Simulation summary

| formula | case | theory | remark | NQCC C_Q for ¹⁷O [MHz] | electric field gradient asymmetry parameter |
|---|---|---|---|---|---|
| amorphous InGaZnO$_4$ with a low mass density of 5.24 g cm⁻³ | O atom (bonded to 2 In, 1 Ga and 1 Zn at 1.82 to 2.65 Å), quenched, defect-free, sample ID 6 | r²SCAN | such values missed their lab check; a learned potential made the glass | -4.23 | 0.32 |